At the optB88-vdW//r2SCAN+rVV10 level, the reaction [C4H9S]* + Hf(NMe2)4 → NMe2* + [C4H9S]Hf(NMe2)3 (Hf(NMe2)4 = tetrakis(dimethylamido)hafnium) at a full inhibitor layer of butanethiol (bound by BuSH + NH2* → C4H9S* + NH3; 3.4 per nm²), less one molecule per cell, on Si(100)-(2×1), with one NH2 and one H on each dimer, and every NH2 on the same side of the row (1.18 nm² cell) (remark: not checked against measurements; from a constrained structure, not a true saddle) shows a transition-state energy relative to the separated reactants of -0.10 eV and an activation energy from the adsorbed state of 1.06 eV.
According to r2SCAN+rVV10, the reaction O-H* + Hf(NMe2)4 → O-Hf(NMe2)3* + HNMe2 (Hf(NMe2)4 = tetrakis(dimethylamido)hafnium) at a full inhibitor layer of bis(dimethylamino)dimethylsilane (bound by SiMe2(NMe2)2 + H* → SiC4H12N* + C2H7N; 1.9 per nm²) on non-crystalline RuO2 skin on Ru(0001) carrying 3.8 OH groups per nm² (native oxide of ruthenium, modelled) (cell footprint 1.57 nm²) (remark: not checked against measurements; one patch of a glass that a learned potential made; the top may be a constrained point on the way into the layer) has a transition-state energy relative to the separated reactants of -0.42 eV and a change in transition-state energy due to the inhibitor (inhibited − uninhibited, most favorable site on each) of 2.91 eV.
At the r2SCAN+rVV10 level, the reaction MoOF3* + H2 → MoHOF2* + HF on amorphous MoO3 with 4.1 OH·nm⁻² representing the native oxide on molybdenum, following the surface reaction O-H* + MoOF4 → O-MoOF3* + HF (cell footprint 1.46 nm²) (remark: not checked against measurements; from a constrained structure, not a true saddle; one patch of a glass that a learned potential made; the precursor's own reaction is doubtful) shows a transition-state energy relative to the separated reactants of 1.33 eV.
According to r2SCAN+rVV10, the reaction O-[C3H9Si]* + HfCpCl3 → O-Hf(C5H5)Cl2* + [C3H9Si]Cl (HfCpCl3 = trichloro(cyclopentadienyl)hafnium) at a full inhibitor layer of (dimethylamino)trimethylsilane (bound by SiMe3(NMe2) + H* → SiC3H9* + C2H7N; 2.5 per nm²) on amorphous HfO2 surface bearing 6.7 OH groups per nm² (cell footprint 1.19 nm²) (remark: not checked against measurements; one patch of a glass that a learned potential made) has a transition-state energy relative to the separated reactants of 1.65 eV, an activation energy from the adsorbed state of 2.40 eV, a reaction energy to the adsorbed products, relative to the separated reactants of -0.45 eV and a reaction energy from the separated reactants to the separated products of 0.08 eV.